Al4SiC4 (P63mc) | r²SCAN+rVV10 | κ_ph,a (300 K, r2SCAN BTE): 33.59 W/m·K | b-axis lattice thermal conductivity at room temperature from the Boltzmann transport equation with r2SCAN: 33.59 W/m·K | κ_L along c at room temperature (r2SCAN-BTE): 20.79 W/m·K | Λ at κ_cum/κ_L = 0.5 (r2SCAN phonon BTE, 300 K): 48.7 nm | κ_L (avg., isotopically pure, 300 K, r2SCAN-BTE): 29.57 W/m·K | Γ_4ph/Γ_total of heat-carrying phonons at room temperature (r2SCAN, BTE): 3.3 %
Zn2SnS4 (I-42m) | r2SCAN | κ_ph,a (300 K, r2SCAN BTE): 8.46 W/m·K | b-axis lattice thermal conductivity at room temperature from the Boltzmann transport equation with r2SCAN: 8.46 W/m·K | κ_L along c at room temperature (r2SCAN-BTE): 13.08 W/m·K | Λ at κ_cum/κ_L = 0.5 (r2SCAN phonon BTE, 300 K): 145.7 nm | κ_L (avg., isotopically pure, 300 K, r2SCAN-BTE): 10.36 W/m·K | Γ_4ph/Γ_total of heat-carrying phonons at room temperature (r2SCAN, BTE): 9.6 %
RbV3O8 (P21/m) | r²SCAN+rVV10 | κ_ph,a (300 K, r2SCAN BTE): 2.54 W/m·K | b-axis lattice thermal conductivity at room temperature from the Boltzmann transport equation with r2SCAN: 2.18 W/m·K | κ_L along c at room temperature (r2SCAN-BTE): 1.15 W/m·K | Λ at κ_cum/κ_L = 0.5 (r2SCAN phonon BTE, 300 K): 9.1 nm | κ_L (avg., isotopically pure, 300 K, r2SCAN-BTE): 1.97 W/m·K | Γ_4ph/Γ_total of heat-carrying phonons at room temperature (r2SCAN, BTE): 9.5 %
Sn₂Cd₂SbP₃ (C2) | r²SCAN+rVV10 | κ_ph,a (300 K, r2SCAN BTE): 8.29 W/m·K | b-axis lattice thermal conductivity at room temperature from the Boltzmann transport equation with r2SCAN: 7.62 W/m·K | κ_L along c at room temperature (r2SCAN-BTE): 9.09 W/m·K | Λ at κ_cum/κ_L = 0.5 (r2SCAN phonon BTE, 300 K): 261.2 nm | κ_L (avg., isotopically pure, 300 K, r2SCAN-BTE): 8.57 W/m·K | Γ_4ph/Γ_total of heat-carrying phonons at room temperature (r2SCAN, BTE): 15.5 %